Calculated properties

- NH₃ overlayer on δ-Ni₂Si(100) with Ni termination (Miller indices for b < a < c), in-plane cell area 1.05 nm²: RPBE//rev-vdW-DF2 (remark: not checked against measurements) mean energy of adsorption per adsorbed species at 6.7 nm⁻² (more negative = stronger binding, zero = unbound) -0.19 eV
- ZnO, nitrogen replacing oxygen, charge 0, spin 1/2, about Cs symmetry, nucleus: Zn with 1 N at 1.96 Å and 3 O at 1.97 to 1.99 Å, 1.96 Å from the atom with the most spin: PBEsol on HSE06 geometries (remark: its structure isn't quite that of the measured centre) zinc-67 nuclear quadrupole coupling constant (NQCC) -7.89 MHz, net spin within the atom's Voronoi cell 0.036 electrons